[HISS] an O vacancy near the interface of monoclinic HfO2(001) on amorphous SiO2, 0.6 Å into the amorphous SiO2 from interface 2, at a site bonded to 1 Hf + 1 Si (remark: one site in one model; a metastable level in HSE06; the same calculation in HSE06 missed its lab check): thermodynamic transition level ε(+1/0) referenced to the valence band maximum of monoclinic HfO₂ = 3.79 eV